Simulation summary

the reaction Rh(C2H4)2(acac)* → Rh(C2H4)2* + acac* on Rh(111) precovered with 10.2 H per nm², 1.57 nm² cell, acac: acetylacetonate by harmonic transition-state theory on r2SCAN+rVV10//rev-vdW-DF2 (remark: the same calculation in rev-vdW-DF2 missed its lab check on clean surfaces' barriers; any barrier to entering the layer is left out; the slab's lower magnetic state isn't used; may be too fast, as any rise to the separated fragments isn't counted) → log10 of the reaction probability per collision from the gas (300 °C, if the layer doesn't block it) 0.0
transfer of one hydrogen atom from NH$_{3}$* to the surface, leaving NH$_{2}$*, on Ru(10-15) initially covered with 1.8 Cp rings/nm², periodic surface cell of 1.69 square nanometres by harmonic transition-state theory on rev-vdW-DF2 (remark: this method missed its lab check on clean surfaces' barriers; any barrier to entering the layer is left out) → log10 of the reaction probability per collision from the gas (300 °C, if the layer doesn't block it) -0.3
reaction Ni(CH2CHCH2)(Cp)* → Ni(cyclo[CCHCHCHCH])(CH2CHCH2)* + H* on Ni/Si-terminated NiSi(111) precovered with 4.3 I per nm², periodic surface cell of 1.16 square nanometres by harmonic transition-state theory on r2SCAN+rVV10//rev-vdW-DF2 (remark: the same calculation in rev-vdW-DF2 missed its lab check on clean surfaces' barriers; the barrier may be too high, as the path starts above the reactants' lowest state; the layer rearranges into a higher form than its reference, and a lower one may exist; any barrier to entering the layer is left out; may be too fast, as any rise to the separated fragments isn't counted) → log10 of the reaction probability per collision from the gas (300 °C, if the layer doesn't block it) -3.8
the reaction WBr5* → WBr4* + Br* on Si-terminated tetragonal WSi2(112) precovered with 6.4 Cl per nm², 1.24 nm² cell by harmonic transition-state theory on r2SCAN+rVV10//rev-vdW-DF2 (remark: the same calculation in rev-vdW-DF2 missed its lab check on clean surfaces' barriers; the layer has a lower arrangement that the search missed; the surface itself rearranges; the layer rearranges into a higher form than its reference, and a lower one may exist; may include a further rebuilding of the surface; any barrier to entering the layer is left out; may be too fast, as any rise to the separated fragments isn't counted) → log10 of the reaction probability per collision from the gas (300 °C, if the layer doesn't block it) -0.8
Si$_{2}$Cl$_{6}$* → 2 SiCl$_{3}$* reaction on the mixed cobalt/silicon-terminated CoSi(100) carrying 3.4 CO nm⁻², periodic surface cell of 1.17 square nanometres by harmonic transition-state theory on rev-vdW-DF2 (remark: this method missed its lab check on clean surfaces' barriers; any barrier to entering the layer is left out; only an estimate, as no saddle converged; may be too fast, as any rise to the separated fragments isn't counted) → log10 of the reaction probability per collision from the gas (300 °C, if the layer doesn't block it) -3.3
reaction Ni(CH2CHCH2)(Cp)* → Ni(cyclo[CCHCHCHCH])(CH2CHCH2)* + H* on Ni-terminated δ-Ni2Si(100) (axes b < a < c) precovered with 2.9 N(CH3)2 per nm², periodic surface cell of 1.05 square nanometres by harmonic transition-state theory on optB88-vdW//rev-vdW-DF2 (remark: the same calculation in rev-vdW-DF2 missed its lab check on clean surfaces' barriers; the layer rearranges into a higher form than its reference, and a lower one may exist; may be too fast, as any rise to the separated fragments isn't counted) → log10 of the reaction probability per collision from the gas (300 °C, if the layer doesn't block it) -1.6
reaction AlH3(N(CH3)3)* → AlH3* + N(CH3)3* on Mo(110) precovered with 2.9 (CH3)3CN per nm², periodic surface cell of 1.75 square nanometres by harmonic transition-state theory on RPBE//rev-vdW-DF2 (remark: only an estimate, as no saddle converged; may be too fast, as any rise to the separated fragments isn't counted) → log10 of the reaction probability per collision from the gas (300 °C, if the layer doesn't block it) -4.8
MoF$_{5}$* → MoF$_{4}$* + F* on Si-terminated tetragonal MoSi$_{2}$(112) with 16.9 preadsorbed Si atoms/nm², periodic surface cell of 1.24 square nanometres by harmonic transition-state theory on rev-vdW-DF2 (remark: this method missed its lab check on clean surfaces' barriers; the layer has a lower arrangement that the search missed; the surface itself rearranges; counts from the reactant's rearranged layer; no saddle, as the path falls straight to the products; may be too fast, as any rise to the separated fragments isn't counted) → log10 of the reaction probability per collision from the gas (300 °C) 0.0